DFT results

Calculations on H_{i} in Ga4 Ho1 Ni1 (Cmcm) with r²SCAN (remark: 4f moments left out) yield a binding energy of one added H atom of -0.54 eV, a volume that one added H atom takes up of 3.7 Å³ and a change of the cell's net moment with one H atom added of 0.00 μB.
With r²SCAN, we obtain for H_{i} in Al4 Gd1 Rh1 Si2 (P4/mmm) a binding energy of one added H atom of -0.62 eV, a volume that one added H atom takes up of 3.0 Å³ and a change of the cell's net moment with one H atom added of 0.07 μB.